DFT results

We ran r²SCAN on orthorhombic K₂PtBi [Cmcm] and found that its density is 6.20 g/cm³, its cohesive energy is 2.78 eV/atom and its states at Fermi level is 0.57 per eV per atom.
When tetragonal Sr₂RuN₂ [I4/mmm] is calculated with r²SCAN, the density is 5.26 g/cm³, the energy above competing phases is 61 meV/atom, the cohesive energy is 4.50 eV/atom and the states at Fermi level is 0.12 per eV per atom.
We ran r2SCAN+U on monoclinic Pb₂Fe₅O₉ [C2/m] and found that its density is 6.03 g/cm³.
We ran r²SCAN on CaTiBi [P4/nmm] and found that its density is 6.27 g/cm³, its cohesive energy is 3.61 eV/atom and its states at Fermi level is 0.07 per eV per atom.
We ran r²SCAN on hexagonal Cs₂HgSn [P6̄2m] and found that its density is 4.79 g/cm³, its cohesive energy is 1.51 eV/atom and its states at Fermi level is 0.179 per eV per atom.
We ran r²SCAN on tetragonal VSb₂ [I4/mcm] (non-spin-polarized) and found that its density is 8.13 g/cm³, its cohesive energy is 3.31 eV/atom and its states at Fermi level is 0.752 per eV per atom.
We ran r²SCAN on cubic BaRhSb [P2₁3] and found that its density is 6.87 g/cm³, its cohesive energy is 4.25 eV/atom and its states at Fermi level is 0.25 per eV per atom.
When cubic La₂NiMnO₆ [Fm3̄m] is calculated with GGA-PBE, the density is 6.98 g/cm³, the energy above competing phases is 41 meV/atom and the cohesive energy is 6.00 eV/atom.
When rhombohedral AlVF₆ [R3̄] is calculated with r2SCAN+U, the density is 3.43 g/cm³ and the energy above competing phases is 5 meV/atom.
When orthorhombic Lu₇Ir₂Te₂ [Imm2] is calculated with GGA-PBE, the density is 11.10 g/cm³, the energy above competing phases is -50 meV/atom, the cohesive energy is 5.31 eV/atom and the states at Fermi level is 0.59 per eV per atom.
When hexagonal KPtSb [P6₃/mmc] is calculated with r²SCAN, the density is 6.52 g/cm³, the cohesive energy is 3.49 eV/atom and the states at Fermi level is 0.77 per eV per atom.
We ran r²SCAN on tetragonal NaBa₂ScO₄ [P4/mmm] and found that its density is 4.52 g/cm³, its energy above competing phases is 151 meV/atom and its cohesive energy is 5.35 eV/atom.
When tetragonal RbCaAs [P4/nmm] is calculated with r2SCAN+rVV10, the density is 3.23 g/cm³, the energy above competing phases is -90 meV/atom and the cohesive energy is 3.08 eV/atom.
We ran r²SCAN on cubic Ir₃H₈ [Pm3̄m] and found that its density is 12.58 g/cm³, its cohesive energy is 3.45 eV/atom and its states at Fermi level is 0.359 per eV per atom.
We ran r2SCAN+rVV10 on trigonal MgPtTe₂Br₂ [P3m1] and found that its density is 6.27 g/cm³, its energy above competing phases is 32 meV/atom and its cohesive energy is 3.69 eV/atom.
We ran r²SCAN on orthorhombic YIrGa₂ [Cmcm] and found that its density is 9.56 g/cm³, its energy above competing phases is 5 meV/atom, its cohesive energy is 5.06 eV/atom and its states at Fermi level is 0.60 per eV per atom.
In experiments on CoSbS (paracostibite, Pbca), the density is 7.1 g/cm³ (X-ray density from cell). We ran r²SCAN on rhombohedral CoSbS [R3m] and found that its density is 6.24 g/cm³, its cohesive energy is 3.55 eV/atom and its states at Fermi level is 0.115 per eV per atom.
When orthorhombic Cm₃BO₆ [Cmc2₁] is calculated with r2SCAN+rVV10, the density is 10.69 g/cm³, the energy above competing phases is 67 meV/atom and the cohesive energy is 6.91 eV/atom.
We ran r²SCAN on rhombohedral ordered K₀.₅Na₀.₅AlH₄ [R3̄] and found that its density is 1.19 g/cm³, its energy above competing phases is 21 meV/atom and its cohesive energy is 2.54 eV/atom.
Experimentally, Ag2BaGeS4 (I-42m) has a density of 4.898 g/cm³ (tetragonal, calculated from X-ray cell). We ran GGA-PBE on tetragonal Ag₂BaGeS₄ [I4̄2m] and found that its density is 4.74 g/cm³, its energy above competing phases is -34 meV/atom and its cohesive energy is 3.65 eV/atom.
When tetragonal Cu₂BeSiSe₄ [I4̄] is calculated with r²SCAN, the density is 5.07 g/cm³, the energy above competing phases is 2 meV/atom and the cohesive energy is 3.81 eV/atom.
When TiMnAs [P4/nmm] is calculated with r²SCAN, the density is 6.81 g/cm³, the energy above competing phases is 30 meV/atom, the cohesive energy is 4.32 eV/atom and the states at Fermi level is 0.41 per eV per atom.
When BrCl3 [C2/m] is calculated with r2SCAN+rVV10, the density is 2.84 g/cm³ and the cohesive energy is 1.42 eV/atom.
When orthorhombic Cs₂Pd₃Te₄ [Fmmm] is calculated with r²SCAN, the density is 5.85 g/cm³ and the cohesive energy is 3.30 eV/atom.
We ran r²SCAN on tetragonal CrFeCoGe [I4̄m2] and found that its density is 8.42 g/cm³, its energy above competing phases is 169 meV/atom, its cohesive energy is 4.14 eV/atom and its states at Fermi level is 0.39 per eV per atom.
We ran r²SCAN on cubic BaReO₃ [Pm3̄m] and found that its density is 9.33 g/cm³, its energy above competing phases is 29 meV/atom and its cohesive energy is 5.89 eV/atom.
We ran r²SCAN on hexagonal Sc₃Co₂ZnIn₃ [P6̄] and found that its density is 6.69 g/cm³, its energy above competing phases is 36 meV/atom, its cohesive energy is 3.73 eV/atom and its states at Fermi level is 0.72 per eV per atom.
We ran r²SCAN on Co2AlSi2 [P-3m1] and found that its density is 5.53 g/cm³, its energy above competing phases is 15 meV/atom, its cohesive energy is 4.94 eV/atom and its states at Fermi level is 0.26 per eV per atom.
We ran GGA-PBE on cubic Na₃TaS₄ [I4̄3m] and found that its density is 3.34 g/cm³ and its cohesive energy is 4.08 eV/atom.
When monoclinic Ba₃NiC₂(CN)₂ [P2₁/m] is calculated with GGA-PBE, the density is 4.20 g/cm³, the energy above competing phases is -37 meV/atom and the cohesive energy is 5.64 eV/atom.
We ran r²SCAN on L12 Co₃Pt and found that its density is 12.65 g/cm³, its energy above competing phases is 33 meV/atom, its cohesive energy is 5.05 eV/atom and its states at Fermi level is 0.61 per eV per atom.
Experimentally, TlInSe2 (tetragonal, I4/mcm) has a density of 7.18 g/cm³ (single crystal, 293 K). When orthorhombic TlInSe₂ [Cmc2₁] is calculated with rev-vdW-DF2, the density is 6.27 g/cm³.